DFT results

PBEsol predicts that Rb2Ca2PAs [P4mm] has a minimum optical phonon frequency ω_min at the Γ point (imaginary modes negative) of 47.14 cm⁻¹, a mean clamped-ion dielectric constant of 5.812, an average lattice thermal conductivity at room temperature of 1.318 W/mK, an in-plane (⊥ c) lattice thermal conductivity at room temperature of 1.596 W/mK, a c-axis lattice thermal conductivity at room temperature of 0.762 W/mK and an average κ_L at room temperature (isotopically pure) of 1.329 W/mK.
r2SCAN gives LaWN3 (lanthanum tungsten nitride) [Pmc21] (on the lattice of YWN3) a minimum optical phonon frequency ω_min at the Γ point (imaginary modes negative) of 61.13 cm⁻¹, a mean clamped-ion dielectric constant of 9.264 and a directionally averaged long-wavelength refractive index of 3.044.
r2SCAN gives Cd4SSeTe2 [Cm] a minimum optical phonon frequency ω_min at the Γ point (imaginary modes negative) of 30.72 cm⁻¹.
HSE06 predicts that Be2Zn3CdSe2Te4 [C2] (-2% uniaxial strain along [100]) has a minimum optical phonon frequency ω_min at the Γ point (imaginary modes negative) of 46.79 cm⁻¹.
HSE06 gives Sr2LaNbO6 [I4/m] a minimum optical phonon frequency ω_min at the Γ point (imaginary modes negative) of -126.1 cm⁻¹.
PBEsol gives ScLaPt2Al2 [P-3m1] (at 4 GPa) a minimum optical phonon frequency ω_min at the Γ point (imaginary modes negative) of 77.62 cm⁻¹.
r2SCAN predicts that MgZnS2 [Pna21] (+0.5% biaxial strain in the (001) plane) has a minimum optical phonon frequency ω_min at the Γ point (imaginary modes negative) of 75.80 cm⁻¹, a mean clamped-ion dielectric constant of 4.483 and a directionally averaged long-wavelength refractive index of 2.117.
HSE06 predicts that NbFeNiSi2 [I-4m2] has a minimum optical phonon frequency ω_min at the Γ point (imaginary modes negative) of 145.1 cm⁻¹.
PBEsol gives MgHfCu4Zn2 [P4/mmm] a minimum optical phonon frequency ω_min at the Γ point (imaginary modes negative) of 22.64 cm⁻¹.
HSE06 gives TaNb2W2Mo [Cmmm] a minimum optical phonon frequency ω_min at the Γ point (imaginary modes negative) of 62.46 cm⁻¹.
HSE06 gives Ti6HfAl [P-6m2] a minimum optical phonon frequency ω_min at the Γ point (imaginary modes negative) of -83.90 cm⁻¹.
PET-OMAD-S (machine-learned potential) predicts that CaMgSi [P63mc] has a minimum optical phonon frequency ω_min at the Γ point (imaginary modes negative) of 148.8 cm⁻¹.
HSE06 gives TaPdGeSi [Pmn21] a minimum optical phonon frequency ω_min at the Γ point (imaginary modes negative) of 63.41 cm⁻¹.
HSE06 predicts that FeGe2 [I4/mcm] (at 9 GPa) (remark: doubtful) has a minimum optical phonon frequency ω_min at the Γ point (imaginary modes negative) of 147.9 cm⁻¹.
r2SCAN gives GaAl2Bi3 [Pmn21] (remark: metallic, and in good metals electrons carry most of the heat; the lattice part leaves out scattering by electrons, so may be too high) a minimum optical phonon frequency ω_min at the Γ point (imaginary modes negative) of 32.80 cm⁻¹, an average lattice thermal conductivity at room temperature of 17.10 W/mK and an average κ_L at room temperature (isotopically pure) of 17.14 W/mK.
PET-OMAD-S (machine-learned potential) gives TiPtAl5 [P4/mmm] a minimum optical phonon frequency ω_min at the Γ point (imaginary modes negative) of 121.7 cm⁻¹.
PBEsol gives YNbO4 (yttrium niobate) [Cmcm] a minimum optical phonon frequency ω_min at the Γ point (imaginary modes negative) of 99.64 cm⁻¹, a mean clamped-ion dielectric constant of 3.681 and a directionally averaged long-wavelength refractive index of 1.919.
r2SCAN predicts that L10 iron platinum (+2% uniaxial strain along [100]) has a minimum optical phonon frequency ω_min at the Γ point (imaginary modes negative) of 160.4 cm⁻¹.
PET-OMat-S (machine-learned potential) gives Si5GeSn4 [I-4m2] (at 4 GPa) a minimum optical phonon frequency ω_min at the Γ point (imaginary modes negative) of 54.88 cm⁻¹.
BLYP predicts that SrRhO6I [P312] has a minimum optical phonon frequency ω_min at the Γ point (imaginary modes negative) of 110.7 cm⁻¹.
r2SCAN predicts that Ta3Mn2Fe [P4/mmm] has a minimum optical phonon frequency ω_min at the Γ point (imaginary modes negative) of 85.09 cm⁻¹.
LDA predicts that HfGeO4 (hafnium germanate) [Cmmm] has a minimum optical phonon frequency ω_min at the Γ point (imaginary modes negative) of 124.7 cm⁻¹, a mean clamped-ion dielectric constant of 4.608 and a directionally averaged long-wavelength refractive index of 2.147.
r2SCAN gives monoclinic hafnium molybdate [C2/c] (-1% biaxial strain in the (001) plane) a minimum optical phonon frequency ω_min at the Γ point (imaginary modes negative) of 66.45 cm⁻¹, a mean clamped-ion dielectric constant of 4.503 and a directionally averaged long-wavelength refractive index of 2.122.
r2SCAN predicts that La2GaCoO6 [R-3] has a minimum optical phonon frequency ω_min at the Γ point (imaginary modes negative) of 59.09 cm⁻¹.